Computed values

Calculations on *CH3CH2I → *CH2CH2I + *H on CH2CHCH2*-precovered Rh(111), 3.0 CH2CHCH2* nm⁻² (1.01 nm² cell) with harmonic transition-state theory on rev-vdW-DF2 (remark: this method missed its lab check on clean surfaces' barriers; the layer rearranges into a higher form than its reference, and a lower one may exist; an adsorbed state may be short-lived) yield a log10 of the site-normalized backward rate constant in s⁻¹ at unit coverages, 300 °C of 6.7.
With harmonic transition-state theory on RPBE//rev-vdW-DF2, we obtain for CH3CH2OH* → CH3CHOH* + H* on Mo(110) already carrying 8.9 × 10¹⁴ Cl adatoms/cm² (1.12 nm² cell) (remark: the layer rearranges into a higher form than its reference, and a lower one may exist; an adsorbed state may be short-lived; only an estimate, as no saddle converged) a log10 of the site-normalized backward rate constant in s⁻¹ at unit coverages, 300 °C of 13.1.
Calculations on the reaction ZrCp2Cl2* + AlI3* → ZrCp2Cl* + AlClI3* on Al-terminated D023-ZrAl3(110) with harmonic transition-state theory on RPBE//rev-vdW-DF2 (remark: only an estimate, as no saddle converged; further bonds break past the saddle) yield a log10 of the site-normalized backward rate constant in s⁻¹ at unit coverages, 300 °C of 11.9.
Calculations on Ni(CH2CHCH2)* dissociation to Ni(CH2CHCH)* and H* on the Al/Ni-terminated NiAl(110) surface at a preadsorbed Al(CH3) coverage of 6.4 nm⁻² (0.94 nm² cell) with harmonic transition-state theory on r²SCAN+rVV10//rev-vdW-DF2 (remark: the same calculation in rev-vdW-DF2 missed its lab check on clean surfaces' barriers; the layer rearranges into a higher form than its reference, and a lower one may exist; an adsorbed state may be short-lived) yield a log10 of the site-normalized backward rate constant in s⁻¹ at unit coverages, 300 °C of 10.1.
Calculations on the reaction Ti(N(CH3)2)2Cl2* → Ti(N(CH3)2)2Cl* + Cl* on Si-terminated C49-TiSi2(021) (axes a < c < b) with harmonic transition-state theory on RPBE//rev-vdW-DF2 (remark: no saddle, as the path falls straight to the products) yield a log10 of the site-normalized backward rate constant in s⁻¹ at unit coverages, 300 °C of 7.0 and a log₁₀ of the surface reaction probability per collision from the gas phase at 300 °C of -14.7.
Calculations on H2* → 2 H* on Ru(10-15) with 1.8 nm⁻² of preadsorbed 2,4-dimethylpentadienyl (1.69 nm² cell, dmpd: 2,4-dimethylpentadienyl) with harmonic transition-state theory on optB88-vdW//rev-vdW-DF2 (remark: the same calculation in rev-vdW-DF2 missed its lab check on clean surfaces' barriers) yield a log10 of the site-normalized backward rate constant in s⁻¹ at unit coverages, 300 °C of 5.9.
Calculations on SiBr3N(CH3)2* → N(CH3)2* + SiBr3* on the Mo/Si-terminated tetragonal MoSi2(110) surface with harmonic transition-state theory on RPBE//rev-vdW-DF2 (remark: only an estimate, as no saddle converged) yield a log10 of the site-normalized backward rate constant in s⁻¹ at unit coverages, 300 °C of 1.8 and a log₁₀ of the surface reaction probability per collision from the gas phase at 300 °C of -8.9.
With harmonic transition-state theory on RPBE//rev-vdW-DF2, we obtain for the reaction AlCpI* → AlI* + (Cp)* on Al/Cu-terminated η2-CuAl(001) (axes b < c < a) (remark: the saddle has no imaginary mode on a rigid slab) a log10 of the site-normalized backward rate constant in s⁻¹ at unit coverages, 300 °C of 5.6.
With harmonic transition-state theory on rev-vdW-DF2, we obtain for the surface reaction SiH4* → SiH3* + H* on the (111) face of NiSi with mixed Ni–Si termination and 1.9 preadsorbed OCH(CH3)CH2N(CH3)2 per nm² (1.54 nm² cell, dmap: 1-dimethylamino-2-propoxide) (remark: this method missed its lab check on clean surfaces' barriers; the layer rearranges into a lower form than its reference; the layer has a lower arrangement that the search missed) a log10 of the site-normalized backward rate constant in s⁻¹ at unit coverages, 300 °C of -0.4.
Calculations on the reaction Ir(MeCp)(chd)* → Ir(chd)* + (MeCp)* on Ir(111) precovered with 5.6 CO per nm² (1.61 nm² cell, chd: 1,3-cyclohexadiene) with harmonic transition-state theory on optB88-vdW//rev-vdW-DF2 (remark: the same calculation in rev-vdW-DF2 missed its lab check on clean surfaces' barriers; DFT didn't follow the whole path) yield a log10 of the site-normalized backward rate constant in s⁻¹ at unit coverages, 300 °C of -15.1.
With harmonic transition-state theory on RPBE//rev-vdW-DF2, we obtain for the reaction N2* → 2 N* on Si-terminated NbSi2(10-12) precovered with 5.9 N per nm² (1.53 nm² cell) (remark: the surface itself rearranges; the layer rearranges into a lower form than its reference; counts from the reactant's rearranged layer) a log10 of the site-normalized backward rate constant in s⁻¹ at unit coverages, 300 °C of -2.1.
With harmonic transition-state theory on RPBE//rev-vdW-DF2, we obtain for the reaction Si(CH3)3(N(C(CH3)(NCH3))(CH3))* → Si(CH3)2(N(C(CH3)(NCH3))(CH3))* + CH3* on Co(0001) a log10 of the site-normalized backward rate constant in s⁻¹ at unit coverages, 300 °C of -4.9 and a log₁₀ of the surface reaction probability per collision from the gas phase at 300 °C of -29.4.
Calculations on SiBr3N(CH3)2* dissociation to SiBr2N(CH3)2* + Br* over Si-terminated HfSi(210) (lattice constants b < c < a) with harmonic transition-state theory on optB88-vdW//rev-vdW-DF2 (remark: the same calculation in rev-vdW-DF2 missed its lab check on barriers; a bond is so stretched that an adsorbate may be little more than its pieces; the saddle is mainly another motion than the bond's breaking) yield a log10 of the site-normalized backward rate constant in s⁻¹ at unit coverages, 300 °C of -5.5.
Calculations on the reaction SiI2* → SiI* + I* on Co/Si-terminated CoSi2(110) with harmonic transition-state theory on r²SCAN+rVV10//rev-vdW-DF2 (remark: the same calculation in rev-vdW-DF2 missed its lab check on barriers) yield a log10 of the site-normalized backward rate constant in s⁻¹ at unit coverages, 300 °C of 3.0 and a log₁₀ of the surface reaction probability per collision from the gas phase at 300 °C of 0.0.
Calculations on the reaction CH3* → CH2* + H* on Si-terminated Mo3Si(110) precovered with 7.4 CH3 per nm² (1.35 nm² cell) with harmonic transition-state theory on RPBE//rev-vdW-DF2 (remark: the layer rearranges into a lower form than its reference; the layer has a lower arrangement that the search missed; the barrier may be too high, as the path starts above the reactants' lowest state) yield a log10 of the site-normalized backward rate constant in s⁻¹ at unit coverages, 300 °C of 6.5.
Calculations on the reaction Ti(C2H5)CpCl2* → TiCpCl2* + C2H5* on Al-terminated Al3Ti(110) with harmonic transition-state theory on r²SCAN+rVV10//rev-vdW-DF2 (remark: the same calculation in rev-vdW-DF2 missed its lab check on barriers; may include the slab's own magnetism; no saddle was found on the path) yield a log10 of the site-normalized backward rate constant in s⁻¹ at unit coverages, 300 °C of 2.7.